Calculated properties

BaAg<sub>2</sub>Al<sub>2</sub> in P4/nmm, O<sub>i</sub> (q = 0) center, 30-atom supercell, elemental reference states; GGA-PBEsol; E<sub>f</sub> -3.87 eV